Simulation summary

| crystal | system | method | remark | result |
|---|---|---|---|---|
| cleavage of the Si-N bond in Si(OH)F2-NHSiH3 (a Si3N4 model cluster) by aqueous F⁻ | 3 additional explicit H₂O, etchant at 1 mol L⁻¹, associative reaction path | ωB97M-V/C-PCM//B3LYP-D4 | this method missed its lab check | ΔGRC relative to isolated reactants (T = 25 °C) 9.8 kJ mol⁻¹; relative Gibbs free energy of TS1 (Si-O bond forming and 2 H transfers, 25 °C, separated reactants set to zero) 42.3 kJ mol⁻¹; ΔG for forming the first intermediate, an adduct, from the separate reactants at 25 °C 10.2 kJ mol⁻¹; G(TS2, 2 H transfers) − G(separated reactants) at 25 °C 36.1 kJ mol⁻¹; ΔG of the second intermediate vs. separated reactants (adduct, 25 °C) -0.5 kJ mol⁻¹; relative Gibbs energy of the third transition state (Si-F bond formation, 25 °C, separated reactants = 0) 41.2 kJ mol⁻¹ |
| the aqueous oxidation of the Si-Si bond of SiH2(SiH3)-SiH3 (a cluster model of silicon) by HO2⁻ | 3 further explicit waters, etchant at 1 mol/L, multistep oxidation | ωB97M-V/C-PCM//B3LYP-D4 | this method missed its lab check | ΔGRC relative to isolated reactants (T = 25 °C) 24.4 kJ mol⁻¹; ΔG_TS1 relative to the sum of the isolated reactants (Si–O bond making, T = 25 °C) 25.1 kJ mol⁻¹; G(intermediate) − G(separated reactants) with the bond still intact at 25 °C 14.2 kJ mol⁻¹; relative Gibbs energy of TS2 at 25 °C (forming Si–O, breaking Si–Si and O–O, separated reactants = 0) 42.4 kJ mol⁻¹; ΔG of the product complex vs. separated reactants (25 °C) -498.2 kJ mol⁻¹ |
| aqueous cleavage of the Si-N bond of Si(OH)2-NH in the ring Si(OH)2NH(SiH2NH)2 (a cluster model of silicon nitride) by HF with H3O⁺ | extra explicit H2O: 3, etchant: 1 mol/L, preassociated, mechanism: associative | ωB97M-V/SMD//B3LYP-D4 | this method missed its lab check | ΔGRC relative to isolated reactants (T = 25 °C) 4.6 kJ mol⁻¹; ΔG_TS1 relative to the sum of the isolated reactants (Si–F bond making, T = 25 °C) 21.1 kJ mol⁻¹; ΔG for forming the first intermediate, an adduct, from the separate reactants at 25 °C -21.4 kJ mol⁻¹; relative free energy of the second transition structure (H transfer) at 25 °C, with the sum of the isolated reactants set to zero -16.5 kJ mol⁻¹; ΔG of the second intermediate vs. separated reactants (adduct, 25 °C) -33.7 kJ mol⁻¹; ΔG of the product complex vs. separated reactants (25 °C) -86.7 kJ mol⁻¹ |
| the aqueous cleavage of the Si-Ge bond of SiH3-GeH3 (a cluster model of SiGe) by HF | 3 further explicit waters, etchant at 1 mol/L, associative path | ωB97M-V/C-PCM//B3LYP-D4 | this method missed its lab check | ΔGRC relative to isolated reactants (T = 25 °C) 39.9 kJ mol⁻¹; relative Gibbs free energy of TS1 (Si-F bond forming and 2 H transfers, 25 °C, separated reactants set to zero) 89.9 kJ mol⁻¹; Gibbs free energy change for forming the intermediate adduct from the separated reactants at 25 °C 90.0 kJ mol⁻¹; ΔG(separated reactants → TS2) for Si–Ge bond cleavage with 2 transfers of H at 25 °C 94.0 kJ mol⁻¹; ΔG of the product complex vs. separated reactants (25 °C) -42.5 kJ mol⁻¹ |